First-principles data

HSEsol run on ZrMo4 (I4/m), (100) surface, 14.3 Å film finished: work function = 4.4 eV
r2SCAN run on BaCu₂Al (Pmmn), (0 1 0) surface plane, 13.9 Å film finished: work function = 3.4 eV
LDA run on ZrNiSi₂ (Cmcm), (0 0 1) surface plane, 5.7 Å film finished: work function = 4.7 eV
r2SCAN run on CoAgAl2 (Fm-3m), (110) surface, 4.2 Å film finished: work function = 4.3 eV
PBEsol run on CaZn₂AlSi, (100)-cut slab, about 12 Å thick ({100} on the underlying tetragonal axes), with Ba for the outermost Ca finished: work function = 3.3 eV
HSE06 run on Y₃N₂ (R3̄m), (112̄0) surface plane, 6.9 Å film finished: work function = 2.9 eV
HSE06 run on ZrPt5Zn4 (P4/mmm), (110) surface, 6.1 Å film finished: work function = 4.5 eV
r2SCAN+SOC run on MoIr5 (C2/m), (110) surface, 10.4 Å film finished: work function = 5.3 eV